At the DFT (PBEsol) level, Sr<sub>4</sub>K (R-3m) shows a bulk modulus of 10 GPa.